Simulation summary

Formula  Case  Method  Remark  Result
SrRuO3/t-BaTiO3 (P4mm)/SrRuO3 (001) junction with SrO-terminated electrodes at zero bias (short circuit)  17-cation-layer film, TiO2 termination, biaxial epitaxial strain of -0.6%, SrRuO3 (cubic perovskite) strained to the film lattice, abrupt monodomain model, polarization pointing from the first layer to the last  r²SCAN+rVV10  not checked against measurements  LDOS at EF (cation plane 13) 0.00012 per eV per cation; LDOS at EF (cation plane 14) 1.7e-05 per eV per cation; LDOS at EF (cation plane 15) 0.0021 per eV per cation; LDOS at EF (cation plane 16) 0.0011 per eV per cation; LDOS at EF (cation plane 17) 0.046 per eV per cation
a shorted capacitor of tetragonal (P4mm) PbTiO3 (001) between RuO2-ended SrRuO3(001) electrodes  13 cation planes thick, ending in PbO, cubic perovskite SrRuO3 strained to fit the film, abrupt single-domain model, planes counted from the interface that the polarization points away from  r²SCAN+rVV10  not checked against measurements  LDOS at EF (cation plane 13) 0.10 per eV per cation
metal–ferroelectric–metal stack (P4mm KNbO3 (001) film, NiAl (001) electrodes with Ni termination, short-circuited)  film: 17 cation layers, termination: KO, electrodes: NiAl (CsCl prototype) strained to the film, model: abrupt single-domain, layer order: interface to interface in the direction of P  r²SCAN+rVV10  not checked against measurements  LDOS at EF (cation plane 13) 1.9e-05 per eV per cation; LDOS at EF (cation plane 14) 0.0032 per eV per cation; LDOS at EF (cation plane 15) 0.00023 per eV per cation; LDOS at EF (cation plane 16) 0.031 per eV per cation; LDOS at EF (cation plane 17) 0.018 per eV per cation
a shorted capacitor of tetragonal (P4mm) BaTiO3 (001) between Al(001) electrodes  17 cation planes thick, ending in TiO2, fcc Al strained to fit the film, abrupt single-domain model, planes counted from the interface that the polarization points away from  r²SCAN+rVV10  not checked against measurements  LDOS at EF (cation plane 13) 0.49 per eV per cation; LDOS at EF (cation plane 14) 0.0073 per eV per cation; LDOS at EF (cation plane 15) 0.55 per eV per cation; LDOS at EF (cation plane 16) 0.015 per eV per cation; LDOS at EF (cation plane 17) 0.85 per eV per cation
short-circuited Cu/PbZr0.5Ti0.5O3/Cu heterostructure (tetragonal P4mm film, all layers (001)-oriented)  17 cation planes thick, ending in PbO, ordered alloy, fcc Cu strained to fit the film, single domain, planes counted from the interface that the polarization points away from  r²SCAN+rVV10  not checked against measurements; an interface reacted  LDOS at EF (cation plane 13) 0.00012 per eV per cation; LDOS at EF (cation plane 14) 0.00073 per eV per cation; LDOS at EF (cation plane 15) 0.0043 per eV per cation; LDOS at EF (cation plane 16) 0.020 per eV per cation; LDOS at EF (cation plane 17) 0.17 per eV per cation
SrIrO3/t-KNbO3 (P4mm)/SrIrO3 (001) junction with SrO-terminated electrodes at zero bias (short circuit)  17 cation planes thick, ending in NbO2, cubic perovskite SrIrO3 strained to fit the film, abrupt single-domain model, planes counted from the interface that the polarization points away from  r²SCAN+rVV10  not checked against measurements  LDOS at EF (cation plane 13) 0.39 per eV per cation; LDOS at EF (cation plane 14) 0.0066 per eV per cation; LDOS at EF (cation plane 15) 0.46 per eV per cation; LDOS at EF (cation plane 16) 0.0072 per eV per cation; LDOS at EF (cation plane 17) 0.49 per eV per cation
metal–ferroelectric–metal stack (P4mm BaTiO3 (001) film, RuAl (001) electrodes with Ru termination, short-circuited)  16 cation planes thick, ending in TiO2 below and BaO above, CsCl-type RuAl strained to fit the film, abrupt single-domain model, polarized toward the top interface, planes counted from the interface that the polarization points away from  r²SCAN+rVV10  not checked against measurements; the electrode is strained by up to 5.9%  LDOS at EF (cation plane 13) 0.025 per eV per cation; LDOS at EF (cation plane 14) 0.0023 per eV per cation; LDOS at EF (cation plane 15) 0.21 per eV per cation; LDOS at EF (cation plane 16) 0.072 per eV per cation
short-circuited Pt/PbTiO3/Pt heterostructure (tetragonal P4mm film, all layers (001)-oriented)  17 cation planes thick, ending in PbO, at -2% biaxial strain, fcc Pt strained to fit the film, abrupt single-domain model, planes counted from the interface that the polarization points away from  r²SCAN+rVV10  not checked against measurements  LDOS at EF (cation plane 13) 6.8e-05 per eV per cation; LDOS at EF (cation plane 14) 0.00030 per eV per cation; LDOS at EF (cation plane 15) 0.0017 per eV per cation; LDOS at EF (cation plane 16) 0.0085 per eV per cation; LDOS at EF (cation plane 17) 0.063 per eV per cation